Simulation summary

We ran DFT-PBEsol on YCo₂Si₂(100) [I4/mmm, #139] (t_film = 3.8 Å) and found that its work function is 4.27 eV.
We ran GAM on Ti replacing Zr (next to 1 B and 5 N) in Zr₅BN₄ [I4/m, #87] (1 of 15 replaced) and found that its average DOS within approximately ±0.4 eV of the Fermi level is 0.294 states/eV per atom.
When Sc₃Ru₂Ga(110) [P4/mmm, #123] (t_film = 9.1 Å) is calculated with DFT (r2SCAN), the calculated energy band gap is 0.00 eV.
We ran DFT (r2SCAN) on Pt3Cu2 [R-3m] and found that its average DOS within approximately ±0.2 eV of the Fermi level is 0.756 states/eV per atom.
When WRh₅(101̄0) [P6̄2m, #189] (t_film = 4.1 Å) is calculated with DFT (r2SCAN), the E_surf is 2.76 J/m^2.
When Au₂AgZn(110) [P4/mmm, #123] (t_film = 6.3 Å) is calculated with hybrid DFT (HSE06), the work function is 4.53 eV.
When a neutral Cu-site vacancy (12-fold site) in ZrCu₅ [P6/mmm, #191] (36-site supercell) is calculated with DFT (r2SCAN), the average outward relaxation of the first-neighbor shell around the defect is -0.041 Å and the largest displacement magnitude among host-lattice atoms is 0.129 Å.
When MoZn₃(111) [Pm3̄m, #221] (t_film = 11.0 Å) is calculated with MS1 (remark: doubtful: it includes the strain energy of another functional's geometry), the E_surf is 2.04 J/m^2.
We ran r2SCAN+D3(BJ)+SOC on LiLuSTe(112̄0) [P3m1, #156] (t_film = 6.1 Å) and found that its ionisation energy is 5.12 eV.
We ran DFT-PBEsol on In₂Ga₂S₃Se₃(100) [C2, #5] (t_film = 9.5 Å) and found that its E_surf is 0.31 J/m^2.
We ran SevenNet-l3i5+D3(BJ) (machine-learned potential) on a neutral H interstitial in K2UF6 [P-62m] (27-atom cell, from the pure elements) and found that its energy of formation is 1.17 eV.
When MnSn(101̄0) [P6/mmm, #191] (t_film = 12.3 Å) is calculated with DFT (r2SCAN), the work function is 4.35 eV.